Crystal  System  Theory  Remark  Result
Ga dangling bond with two Sb and one O back-bond near the Al$_{2}$O$_{3}$/Ga-terminated GaSb(001) interface  0.2 Å into the GaSb from interface 1, the upper cation-terminated (001) face of GaSb against Al2O3, total charge 0, reaction: Ga• + H2O → Ga-OH + H  LC-ωPBE  one path at one site in one model; the released atom ends up bonded, not free; more than one step, with one saddle converged; the reactants have a lower arrangement; not checked against measurements  forward activation energy 0.41 eV
SiO$_{2}$ on Si$_{0.5}$Ge$_{0.5}$(001) coherently strained to Si  Si dangling bond (backed by two Si and one Ge, a model of the Pb1 centre) near the interface, 1.0 Å into the Si0.5Ge0.5 from interface 1, total charge 0, reaction: Si-H → bare Si + H on a nearby anion  r2SCAN  one path at one site in one model; the same calculation in HSE06 missed its lab check  forward activation energy 2.67 eV; reverse barrier 0.20 eV; ΔE = E$_{final}$ − E$_{initial}$ 2.47 eV
oxygen vacancy (V_O) close to the interface between amorphous La$_{2}$O$_{3}$ and amorphous SiO$_{2}$  1.2 Å into the amorphous SiO2 from interface 1, total charge 0, reaction: Si-Si + H2 → Si-H + H-Si  RPBE  one path at one site in one model; may include a change elsewhere in the stack; not checked against measurements  forward activation energy 2.22 eV; reverse barrier 2.20 eV; ΔE = E$_{final}$ − E$_{initial}$ 0.03 eV
a Si dangling bond (backed by two Si and one O) near the interface of HfSiO4 on Si(001)  0.6 Å into the Si from interface 2, the lower (001) face of Si against HfSiO4, total charge 0, reaction: Si-F + H2O → Si-OH + HF  r2SCAN  one path at one site in one model; not checked against measurements  forward activation energy 1.95 eV; reverse barrier 1.03 eV; ΔE = E$_{final}$ − E$_{initial}$ 0.92 eV
O vacancy near the Al$_{2}$O$_{3}$/4H-SiC(0001) interface  5.4 Å into the amorphous Al2O3 from interface 1, the Si face, (0001), of 4H-SiC against Al2O3, total charge +1, reaction: H in the O vacancy → the vacancy + H on a nearby anion  HISS  one path at one site in one model; not checked against measurements  forward activation energy 2.54 eV
near-interface Ge dangling bond backed by three Ge, GeO$_{2}$ on Ge(001)  1.5 Å into the Ge from interface 2, total charge 0, reaction: Ge• + HF → Ge-F + H  HISS  one path at one site in one model; the released atom ends up bonded, not free; not checked against measurements  forward activation energy 1.80 eV; reverse barrier 0.62 eV; ΔE = E$_{final}$ − E$_{initial}$ 1.17 eV
oxygen vacancy (V_O) close to the interface between amorphous ZrO$_{2}$ and amorphous Al$_{2}$O$_{3}$  1.9 Å into the amorphous Al2O3 from interface 1, total charge +2, reaction: H in the O vacancy + H on a nearby anion → the vacancy + H2  r2SCAN  one path at one site in one model; an end point may not be fully relaxed; the reactants have a lower arrangement; not checked against measurements  forward activation energy 0.15 eV
a regular Al-O bond near the interface of Al2SiO5 on GaN(0001)  1.4 Å into the amorphous Al2SiO5 from interface 1, the Ga face, (0001), of GaN against Al2SiO5, total charge 0, reaction: Al-O + H2 → Al-H + H-O  RPBE  one path at one site in one model; the bonds that change differ from those named; not checked against measurements  forward activation energy 2.49 eV; reverse barrier 0.50 eV; ΔE = E$_{final}$ − E$_{initial}$ 1.99 eV
O vacancy in the near-interface region of amorphous HfO$_{2}$ on a single MoS$_{2}$ layer  2.1 Å into the amorphous HfO2 from interface 1, total charge +1, reaction: H in the O vacancy → the vacancy + H on a nearby anion  HSE06+D3(BJ)  one path at one site in one model; the path may cross electronic states; may include a change elsewhere in the stack; not checked against measurements  forward activation energy 2.55 eV
an O vacancy near the interface of amorphous HfO2 on amorphous SiO2 (model 2)  5.3 Å into the amorphous SiO2 from interface 1, total charge 0, reaction: Si-Si + a free H atom → Si• + H-Si, or a bridge of H  r²SCAN+rVV10  one path at one site in one model; not checked against measurements  forward activation energy 0.08 eV; reverse barrier 1.83 eV; ΔE = E$_{final}$ − E$_{initial}$ -1.74 eV
C dangling bond (three Si back bonds) near the interface of SiO$_{2}$ with the polar faces of 4H-SiC  0.8 Å into the 4H-SiC from interface 2, the C face, (000-1), of 4H-SiC against SiO2, total charge 0, reaction: C-H + NH3 → C-NH2 + H2  HSE06  one path at one site in one model; an end point may not be fully relaxed; not checked against measurements  forward activation energy 4.89 eV; reverse barrier 3.20 eV; ΔE = E$_{final}$ − E$_{initial}$ 1.69 eV
As atom with a dangling bond and two back bonds to Ga near the boundary between Al$_{2}$O$_{3}$ and As-terminated (001) GaAs  0.7 Å into the GaAs from interface 1, the upper As-terminated (001) face of GaAs against Al2O3, total charge 0, reaction: As-H + H′2 → As-H′ + HH′  r2SCAN  one path at one site in one model; an end point may not be fully relaxed; more than one step, with one saddle converged; not checked against measurements  forward activation energy 1.05 eV
a regular Si-O bond near the interface of amorphous Al2O3 on amorphous SiO2  0.4 Å into the amorphous Al2O3 from interface 1, total charge 0, reaction: among the atoms of Si-O + a free H atom, a step that breaks Al-O, Al-O and Al-O and forms Al-O and O-H  r²SCAN+rVV10  one path at one site in one model; a more direct path may be much lower; not checked against measurements  forward activation energy 1.63 eV; reverse barrier 0.39 eV
dangling-bond center P2O≡In• near the interface between Al$_{2}$O$_{3}$ and an In-terminated InP(001) substrate  0.4 Å into the InP from interface 2, the lower cation-terminated (001) face of InP against Al2O3, total charge 0, reaction: In• + HCl → In-Cl + H  r2SCAN  one path at one site in one model; the released atom ends up bonded, not free; may include a change elsewhere in the stack; not checked against measurements  forward activation energy 0.20 eV; reverse barrier 1.61 eV; ΔE = E$_{final}$ − E$_{initial}$ -1.42 eV
an N dangling bond (backed by two Ga and one Al) near the interface of Si3N4 on the polar faces of Al0.25Ga0.75N  0.9 Å into the Al0.25Ga0.75N from interface 2, the N face, (000-1), of Al0.25Ga0.75N against Si3N4, total charge 0, reaction: N-H + H′2 → N-H′ + HH′  HISS  one path at one site in one model; not checked against measurements  forward activation energy 2.26 eV; reverse barrier 2.26 eV; ΔE = E$_{final}$ − E$_{initial}$ 0.00 eV
an O vacancy near the interface of amorphous Al2O3 on SnO(001)  7.6 Å into the SnO from interface 1, total charge +1, reaction: H in the O vacancy → the vacancy + H on a nearby anion  HSE06+D3(BJ)  one path at one site in one model; not checked against measurements  forward activation energy 1.70 eV; reverse barrier 0.71 eV; ΔE = E$_{final}$ − E$_{initial}$ 0.99 eV
oxygen vacancy close to the interface between amorphous SiO$_{2}$ and ($\bar{2}$01) β-Ga$_{2}$O$_{3}$  1.7 Å into the β-Ga2O3 from interface 1, total charge 0, reaction: the O vacancy + H2 → 2 H on its cations  HISS  one path at one site in one model; not checked against measurements  forward activation energy 0.93 eV; reverse barrier 2.32 eV; ΔE = E$_{final}$ − E$_{initial}$ -1.39 eV
a Si dangling bond (backed by two O and one Si) near the interface of SiO2 on Si(111)  1.4 Å into the amorphous SiO2 from interface 1, total charge 0, reaction: Si-H + H2O → Si-OH + H2  r²SCAN+rVV10  one path at one site in one model; not checked against measurements  forward activation energy 1.57 eV; reverse barrier 2.14 eV; ΔE = E$_{final}$ − E$_{initial}$ -0.57 eV
near-interfacial oxygen vacancy in the HfO$_{2}$/Si(001) system  2.7 Å into the amorphous HfO2 from interface 1, the upper (001) face of Si against HfO2, total charge 0, reaction: the O vacancy + H2 → 2 H on its cations  HSE06  one path at one site in one model; the start was held apart, and is no minimum; the H2 is bound to the site; a doubtful saddle; no saddle lies above both ends; not checked against measurements  forward activation energy 0.00 eV
O vacancy in the near-interface region of amorphous Al$_{2}$O$_{3}$ on a single MoS$_{2}$ layer  2.1 Å into the amorphous Al2O3 from interface 1, total charge +1, reaction: H in the O vacancy → the vacancy + H on a nearby anion  r²SCAN+rVV10  one path at one site in one model; an end point may not be fully relaxed; may include a change elsewhere in the stack; the path dips below its start; not checked against measurements  forward activation energy 2.35 eV; ΔE = E$_{final}$ − E$_{initial}$ 1.01 eV
intact Ge–O bond near the interface between HfO$_{2}$ and Ge(001)  0.0 Å into the Ge from interface 1, the upper (001) face of Ge against HfO2, total charge 0, reaction: Ge-O + H2 → Ge-H + H-O  HISS  one path at one site in one model; the bonds that change differ from those named; an end point may not be fully relaxed; the path dips below its start; not checked against measurements  forward activation energy 1.88 eV
near-interfacial oxygen vacancy in the Si$_{4}$O$_{5}$N$_{2}$/Si(001) system  0.8 Å into the amorphous Si4O5N2 from interface 1, total charge 0, reaction: among the atoms of Si-Si + HF, a step that breaks F-H and forms Si-F and Si-H  RPBE  one path at one site in one model; a more direct path may be much lower; an end point may not be fully relaxed; may include a change elsewhere in the stack; the climb out of an intermediate well exceeds this barrier; more than one step, with one saddle converged; not checked against measurements  forward activation energy 0.13 eV
V_O defect in the vicinity of the interface between HfO$_{2}$/SiO$_{2}$ and Si$_{0.5}$Ge$_{0.5}$(001) coherently strained to Si  0.3 Å into the Si0.5Ge0.5 from interface 1, the upper (001) face of Si0.5Ge0.5 against SiO2, total charge 0, reaction: Si-Si + HF → Si-F + H-Si  r²SCAN+rVV10  one path at one site in one model; an end point may not be fully relaxed; more than one step, with one saddle converged; the path dips below its start; not checked against measurements  forward activation energy 0.96 eV
undercoordinated Ge atom (three bonds to Si, one dangling bond) near the boundary between SiO$_{2}$ and the (001) surface of relaxed Si$_{0.75}$Ge$_{0.25}$  0.5 Å into the Si0.75Ge0.25 from interface 2, total charge 0, reaction: Ge• + HCl → Ge-Cl + H  RPBE  one path at one site in one model; the released atom ends up bonded, not free; not checked against measurements  forward activation energy 0.83 eV; reverse barrier 0.66 eV; ΔE = E$_{final}$ − E$_{initial}$ 0.18 eV